Simulation summary

With r²SCAN ΔSCF on r²SCAN+rVV10 geometries, we obtain for an S atom (in C2H5S; bonded to C, and to 2 In of the surface) of the adsorbed product of the step OH* + EtSH → SEt* + H2O on hydroxylated bixbyite In2O3(111), with 3.4 bridging OH per nm² (coverage 0.56 per nm²) (remark: its lab check passed, but had no case like this; the product may have lower forms) a S 2p3/2 BE (vs. E_vac of the adsorbate-free surface, one-point calibration to experiment) of 166.12 eV.
With PBEsol, we obtain for the band of the Hf-O stretch of OH bonded to Hf (one mode per cell) at the reacting site after the step O-HfCl3* + H2O → O-HfCl2(OH)* + HCl (earlier: HfCl4 binds at O-H and loses Cl as HCl) on α-cristobalite SiO2(101) with 4.9 single silanols per nm² (1.6 nm² cell) (remark: not checked against measurements; the product may have lower forms; less sure, as it couples to atoms that were held; rough, from few k-points) an infrared intensity per cell, sum of the two in-plane polarizations of 210 km/mol.
Calculations on the rupture of the Si–Br bond in SiH3-Br by hydrolysis in aqueous medium with HF as promoter (plus 3 explicit H2O, etchant conc. 1 M, proceeding associatively) with DLPNO-CCSD(T)/CBS//B3LYP-D4 plus ωB97M-V/SMD solvation (remark: this method missed its lab check) yield a G_rel of the reactant complex (RC) at 25 °C, with the infinitely separated reactants set to zero of 31.8 kJ/mol, a ΔG(INT) vs. separated reactants (adduct, 25 °C) of 23.2 kJ/mol, a ΔG‡ of TS2 (Si–Br scission with 2 H transfers, 25 °C) measured from the separated reactants of 30.2 kJ/mol and a Gibbs energy ΔG of the post-reactive complex relative to the reactants at infinite separation (25 °C) of -1.3 kJ/mol.
Calculations on an adsorbate layer of CH3C on Mo5Si3(110) with Si termination (periodic surface cell of 1.01 square nanometres) with RPBE//rev-vdW-DF2 (remark: not checked against measurements) yield an adlayer formation energy per adsorbate at 1.0/nm², with gaseous CH4 and H2 as reference states of 2.04 eV, an adlayer formation energy per adsorbate at 3.0/nm², with gaseous CH4 and H2 as reference states of 2.03 eV, an adlayer formation energy per adsorbate at 4.0/nm², with gaseous CH4 and H2 as reference states of 2.07 eV, an adlayer formation energy per adsorbate at 6.0/nm², with gaseous CH4 and H2 as reference states of 2.24 eV, an adlayer formation energy per adsorbate at 7.0/nm², with gaseous CH4 and H2 as reference states of 2.39 eV and an adlayer formation energy per adsorbate at 8.0/nm², with gaseous CH4 and H2 as reference states of 2.54 eV.
Calculations on interstitial Y (Y_i) in elemental silicon (Si) (charge +1, spin 1, about C3v symmetry, nucleus: Si with 4 Si at 2.34 to 2.36 Å, 4.55 Å from the atom with the most spin, mean of 6 alike) with DD-PBE0 on HSE06 geometries (remark: the ground state is unsure) yield a net spin within the atom's Voronoi cell of 0.012 electrons.
With harmonic transition-state theory on optB88-vdW//rev-vdW-DF2, we obtain for the reaction HCN* → CN* + H* on Si-terminated ZrSi2(021) (axes c < a < b) (remark: the same calculation in rev-vdW-DF2 missed its lab check on barriers; the surface itself rearranges) a log10 k_fwd (s⁻¹) at 200 °C of 1.2, a log10 k_fwd (s⁻¹) at 300 °C of 3.4, a log10 k_fwd (s⁻¹) at 400 °C of 4.9, a common logarithm of the rate constant of the back reaction in s⁻¹ per site, at 300 °C and unit coverages of 0.8 and a reactive sticking coefficient at 300 °C (log10) of 0.0.
With r²SCAN on HSE06 geometries, we obtain for a Ni-on-Hf substitution (Ni_Hf) in monoclinic hafnium(IV) oxide (charge 0, spin 1, about C1 symmetry, nucleus: Ni with 6 O at 1.86 to 2.18 Å, part of the defect and with the most spin) (remark: not checked against measurements; the ground state is unsure) a ⁶¹Ni quadrupole coupling constant of -27.7 MHz.
With r²SCAN+rVV10, we obtain for (cyclopentadienyl)tris(dimethylamido)hafnium adsorbed on a full inhibitor layer of acetylacetone (enol) (bound by Hacac + NH2* → C5H7O2* + NH3; 3.4 per nm²), less one molecule per cell, on a-Si3N4 with an areal density of 4.3 per nm² for NH2 and 4.3 per nm² for NH (1.16 nm² periodic slab model) (remark: not checked against measurements; one patch of a glass that a learned potential made; the slab has a lower form) a molecular adsorption energy (negative if bound) of -0.91 eV.
With r²SCAN+rVV10 with HSE06 band edges, we obtain for interstitial Zn in AlSb in F-43m (remark: a lower state may be missing) a lowest stable defect charge state of 0.00 e.
Calculations on the bond-breaking step that turns adsorbed ScBr3 into adsorbed ScBr2 plus bromine adatom on Al/Sc-terminated Al3Sc(111) with rev-vdW-DF2 (remark: this method puts whole depositions too far uphill) yield an energy of reaction with all species adsorbed separately of 0.66 eV.
Calculations on an In atom (with a share of the trapped electrons; neighbours O at 2.21, 2.21, 2.24 and 2.29 Å; nearest metal In at 3.14 Å; 1.76 Å from the defect) at an O vacancy (charge 0; the missing O was bonded to 3 In; nearest metals In at 1.8 Å, In at 1.9 Å, In at 2.3 Å, Ga at 3.2 Å and Zn at 3.6 Å) in amorphous InGaZnO4 of low density (4.75 g/cm³) with HSE06 on r²SCAN geometries (remark: such values missed their lab check, which had only other elements; a learned potential made the glass) yield a C_Q(¹¹⁵In) of -123 MHz and an asymmetry parameter of the nuclear quadrupole interaction of 0.34.
Calculations on the Cu_6 cluster on Ru(0001) with a 1/4 ML (2×2) O overlayer in hcp hollow sites with r²SCAN+rVV10 (remark: the slab's magnetism may be an artefact; this method missed its lab check; reactions weren't searched for, so a lower one may exist) yield an energy of the surface-bond-breaking configuration relative to the lowest-energy intact configuration of -0.18 eV.